DFT results

| formula | space group | case | experiment | theory | remark | result |
|---|---|---|---|---|---|---|
| La2CuO4 | #64 | - | - | MACE-MPA-0 (machine-learned potential) | - | E_f -2.7 eV per atom |
| HfCo2Au | #123 | - | - | BEEF-vdW | - | E_f -0.3 eV per atom |
| stannite-type Cu2ZnSiTe4 | - | [110] axis strained uniaxially by +0.75% | - | DFT (r2SCAN) | - | mean transverse normal strain -0.210 % |
| Pb4MgS3Se2 | #107 | cell parameters taken from Pb4CdS3Se2 | - | hybrid DFT (HSE06) | - | theoretical smallest valence-to-conduction band gap at the same k-point 1.257 eV |
| Ru3GeSi2 | #123 | - | - | DFT (LDA) | doubtful: it includes the strain energy of another functional's geometry | E_f -0.5 eV per atom |
| MoAl | Cm | - | - | AM05 | doubtful: it includes the strain energy of another functional's geometry | E_f -0.1 eV per atom |
| Y2PdTe | #160 | - | - | DFT (PBEsol) | - | ρ0λ averaged over transport directions 40.54 10⁻¹⁶ Ω m²; ab-plane ρ × λ 37.65 10⁻¹⁶ Ω m²; ρ0λ along c 47.90 10⁻¹⁶ Ω m²; Poisson's ratio (Voigt–Reuss–Hill average) 0.306; vL (polycrystal) 4.107 km s⁻¹; vt (polycrystal) 2.173 km s⁻¹ |
| Ti2InC | #194 | under biaxial strain of +3.6% in the (10-10) plane | unstrained Ti2InC (P63/mmc): band gap = 0 eV (a metal, no gap) | r2SCAN+rVV10 | - | theoretical energy gap 0.0 eV |
| MgZrIrMn | #216 | - | - | DFT (r2SCAN) | - | lowest zone-centre optic mode frequency (negative when imaginary) 109.3 cm-1 |
| NbS2 | #12 | - | - | PBEsol+DMFT | - | largest long-lived d-shell local moment in the paramagnetic state 0.150 μB; instantaneous d-shell moment (maximum over sites) 1.675 μB; ratio of the quasiparticle effective mass to the band mass 1.119 |
| Cu2CdGeTe4 | #121 | [001] axis strained uniaxially by -1.6% | - | GW (G₀W₀@HSE06) | - | theoretical energy gap 0.6 eV |
| AgAlSTe | #9 | - | - | r2SCAN+D3(BJ)+SOC | - | E_f -0.6 eV per atom |